Calculated properties

When Ta2Ru intermetallic (P-3m1) is calculated with LDA, the average volume per atom is 15.7 A^3/atom.

We ran MS-PBEl on AgInTe2 (I-42d) (+2.25% uniaxial strain along [110]) and found that its energy relative to the unstrained structure is 2.139 meV/atom and its applied uniaxial stress (σ > 0 for tension) is 0.920 GPa.

When ordered VMo0.75W0.25 (Fmmm) is calculated with r2SCAN+SOC, the DOS within ~0.4 eV of E_F is 0.907 states/eV per atom and the mixing enthalpy with respect to Cmmm VMo and Cmmm VW is 1.225 meV/atom.

We ran rVV10 on CTe (P2_13) (remark: doubtful) and found that its DOS within ~0.2 eV of E_F is 0.434 states/eV per atom.

We ran LDA on Co2Fe3 intermetallic (C2/m) (+2.4% (001) biaxial strain, out-of-plane dimension fixed) and found that its DOS within ~0.2 eV of E_F is 0.754 states/eV per atom, its spin polarization ratio near the Fermi energy is -59.38 % and its maximum spin magnetic moment on a single atom is 2.737 μB.

We ran PET-OMat-S+D3(BJ) (machine-learned potential) on the lanthanum indium selenide LaInSe3 (Pnma) and found that its incompressibility is 53 GPa.

We ran PET-OMat-S (machine-learned potential) on TiIrZnAl intermetallic (F-43m) and found that its incompressibility is 166 GPa.

We ran HSE06 on MgCN2 (magnesium cyanamide) (R-3m) (-2.4% uniaxial strain parallel to [11-20]) and found that its calculated energy gap is 4.98 eV.